Calculations on manganese nickel selenide (MnNi3Se4) in No. 215 with r²SCAN yield a DOS within ~0.4 eV of E_F of 0.629 states/eV per atom.

With GGA-PBEsol, we obtain for lithium barium ruthenium oxide (LiBa2RuO6) in No. 225 a DOS within ~0.4 eV of E_F of 0.537 states/eV per atom and a max. atomic spin moment m_s of 0.000 μ_B.

With vdW-DF2, we obtain for Mn2CoPtNi2Al2 in P-4m2 a DOS within ~0.4 eV of E_F of 0.573 states/eV per atom, a spin polarization near the Fermi level of 0.44 % and a max. atomic spin moment m_s of 3.090 μ_B.

Calculations on a neutral platinum-on-niobium antisite (PtNb) in Nb-Pt-Pd compound NbPt5Pd2 in No. 139 (32-atom cell) with OFR2 yield a DOS within ~0.4 eV of E_F of 1.000 states/eV per atom.

With WC, we obtain for Y6SbP2S3 in No. 2 a DOS within ~0.4 eV of E_F of 0.326 states/eV per atom.

With r²SCAN, we obtain for a neutral ruthenium-on-cobalt antisite (RuCo) in Ta-Ru-Co-Ga compound TaRuCoGa in No. 216 (32-atom cell) a DOS within ~0.4 eV of E_F of 0.344 states/eV per atom, a spin polarization near the Fermi level of 89.06 %, a net spin magnetisation per cell of 7.022 μ_B and a max. atomic spin moment m_s of 1.239 μ_B.

Calculations on Na substituting for Cu in Pt7Cu in Fm-3m (1 in 4) with vdW-DF3-opt2 yield a DOS within ~0.4 eV of E_F of 1.155 states/eV per atom.

With r2SCAN+SOC, we obtain for the Ta-Ti-V-W compound Ta3TiV6W2 in No. 160 a DOS within ~0.4 eV of E_F of 1.019 states/eV per atom.

Calculations on a neutral Ca-on-Pd antisite in Ca2Pd3Si in R-3m (24-atom cell) with HSE yield a DOS within ~0.4 eV of E_F of 0.310 states/eV per atom.

Calculations on Hf12Al3Sn in P4/mmm with r2SCAN+SOC yield a DOS within ~0.4 eV of E_F of 0.817 states/eV per atom.

With r2SCAN+D4, we obtain for a neutral arsenic-on-selenium antisite (AsSe) in La4As3Se in No. 13 (32-atom cell) a DOS within ~0.4 eV of E_F of 0.242 states/eV per atom.

Calculations on a substitutional fluorine impurity at the nitrogen site (FN) (next to 3 Mo and 2 Zr) in zirconium molybdenum nitride (ZrMoN2) in No. 187 (1 in 16) with rMS-RPBEl yield a DOS within ~0.4 eV of E_F of 0.407 states/eV per atom.

With r²SCAN, we obtain for indium mercury telluride (In6HgTe4) in No. 2 a DOS within ~0.4 eV of E_F of 0.324 states/eV per atom.

With vdW-DF3-opt2, we obtain for a substitutional nitrogen impurity at the boron site (NB) in α-molybdenum diboride (12.5% N) a DOS within ~0.4 eV of E_F of 0.353 states/eV per atom.

Calculations on a neutral Te vacancy (site 1 of 8) in MgCd5Hg2Te8 in Pm (32-atom cell) with HSE yield a DOS within ~0.4 eV of E_F of 0.103 states/eV per atom.

Calculations on a neutral P interstitial in Ni12P5 in P-1 (34-atom cell) with r²SCAN yield a DOS within ~0.4 eV of E_F of 0.516 states/eV per atom.

Calculations on titanium vanadium indium carbide (TiVInC) in No. 186 with GGA-PBEsol yield a DOS within ~0.4 eV of E_F of 0.555 states/eV per atom.

With v2-sregTM, we obtain for the Mo-Ir-Rh compound Mo2IrRh in No. 25 a DOS within ~0.4 eV of E_F of 0.771 states/eV per atom.

With r²SCAN, we obtain for the La-Ir-Co compound La6IrCo in No. 148 a DOS within ~0.4 eV of E_F of 1.074 states/eV per atom.

With GGA-PBEsol, we obtain for Si5Ge2Sn3 in No. 44 a DOS within ~0.4 eV of E_F of 0.070 states/eV per atom.

Calculations on Zr4InC2Se in P-6m2 with r2SCAN+SOC yield a DOS within ~0.4 eV of E_F of 0.235 states/eV per atom.

With mTASK, we obtain for the neutral hydrogen interstitial (H(i)) in Ba-Mg-La compound Ba4Mg5La in No. 123 (40-atom cell) a DOS within ~0.4 eV of E_F of 0.749 states/eV per atom.

With HSE, we obtain for hafnium tantalum niobium carbide (HfTa2Nb2C5) in No. 12 a DOS within ~0.4 eV of E_F of 0.254 states/eV per atom.

With GGA-PBEsol, we obtain for a substitutional zinc impurity at the cobalt site (ZnCo) (next to 8 Co and 4 Rh) in Rh-Co compound Rh4Co5 in No. 139 (1 in 15) a DOS within ~0.4 eV of E_F of 1.402 states/eV per atom, a spin polarization near the Fermi level of -15.66 %, a net spin magnetisation per cell of 26.52 μ_B and a max. atomic spin moment m_s of 1.645 μ_B.